With r2SCAN, we obtain for a (112) slab of CaIrZn in Cmcm, no. 63 an E_surf of 1.18 J m-2.
Calculations on the (21-31) surface of SrCo2Al9 in P6/mmm (no spin) with r2SCAN yield an E_surf of 1.50 J m-2.
With r2SCAN+D4, we obtain for a (001) slab of ordered Ta2Se0.5S0.5 in P4/nmm, no. 129 an E_surf of 0.20 J m-2.
Calculations on a (11-26) slab of CuBe3 in R3m, no. 160 with r2SCAN yield an E_surf of 2.34 J m-2.